Formula	Symmetry	System	Functional	Remark	Result
monoclinic ZrO2	P21/c	Hf on Zr's site next to Nb on Zr's site, charge -1, spin 1, about C1 symmetry, nucleus: Hf with 7 O at 2.06 to 2.25 Å, part of the defect, 4.06 Å from the atom with the most spin	DD-PBE0 on HSE06 geometries	-	site spin magnetisation (Voronoi-cell integration) 0.005 electrons
α-cristobalite SiO2(101) with 4.9 single silanols per nm²	-	band of the Si-O stretch of OH bonded to Si (mixed with the bend of OH bonded to Si; motion of the slab's own bonds; 8 modes per cell) at the reacting site before the step In-O-H* + HfCl4 → In-O-HfCl3* + HCl (earlier: InMe3 binds at O-H and loses Me as CH4, then H2O replaces the grafted group's Me with OH, releasing CH4 (twice)), 1.6 nm² cell	rev-vdW-DF2	not checked against measurements	IIR per cell (E ⊥ surface) 400 km/mol
reaction Al(N(CH3)2)3* → Al(N(CH3)2)2* + N(CH3)2* on Al-terminated θ-CuAl2(001) precovered with 2.2 dmap per nm²	-	1.83 nm² cell, dmap: 1-dimethylamino-2-propoxide	rev-vdW-DF2	this method missed its lab check on clean surfaces' barriers; the surface itself rearranges; the layer rearranges into a higher form than its reference, and a lower one may exist	ETS(covered) − ETS(clean), both relative to the gas phase 1.71 eV
rutile SnO2, clean (110) surface	-	ordered monolayer of the phosphonic acid C12H27O3P (R-PO(OH)2 → RPO3H* + H*, R = dodecyl, H* on a surface anion)	BEEF-vdW on rev-vdW-DF2 geometries	not checked against measurements; sensitive to the slab's thickness; a small difference, which magnifies errors; at one density or more, not every molecule is bonded to the surface; at one density or more, a proton has passed between the heads, so the equation gives their average form	incremental reaction energy per added molecule (3.11 → 4.66 nm⁻², negative if exothermic) -1.1 eV
Ge(100)-(2×1) with one Cl on each dimer atom and adsorbed NO	-	non-dissociative adsorption, θ = 0.78 nm⁻²	r2SCAN+rVV10	not checked against measurements; at best metastable, as a reacted form is lower in r2SCAN+rVV10	binding energy to the surface (negative if bound) -0.15 eV
bare Co(0001)	-	Si atom (in Cl3Si; bonded to 3 Cl, and to 3 Co of the surface) of the adsorbed product of the step SiCl4 → SiCl3* + Cl*, coverage 1.19 per nm²	r2SCAN ΔSCF on r2SCAN+rVV10 geometries	its lab check passed, but had no case like this; the product may have lower forms	Si 2p3/2 BE (vs. EF, one-point calibration to experiment) 101.33 eV
amorphous In-Ga-Zn oxide (In:Ga:Zn = 4:1:1)	-	O atom (bonded to 1 In, 1 Ga and 1 Zn at 1.83 to 2.12 Å), defect-free, quenched sample 7	HSE06 on r2SCAN geometries	such values missed their lab check; a learned potential made the glass	¹⁷O quadrupole coupling constant (C_Q) 3.15 MHz
monoclinic HfO2	-	C_O–La_Hf, charge +2, spin 1/2, on the O site with 3 Hf at a mean 2.08 Å, about C1 symmetry, nucleus: Hf with 7 O at 2.02 to 2.27 Å, 3.21 Å from the atom with the most spin	PBEsol on HSE06 geometries	the isotropic part lacks core polarization	A_iso(¹⁷⁷Hf) 33.7 MHz; ¹⁷⁷Hf dipolar HFC A_dip (A∥ = A_iso + 2A_dip) 2.29 MHz